Simulation summary

- Bi6ZrO12 (14-50) (space group R-3), 2 O termination above 2 O and Bi6ZrO4: r²SCAN tensile surface stress averaged over directions 1.0 N/m
- In6IrO12 (space group R-3): r²SCAN net moment 0.00 μB/atom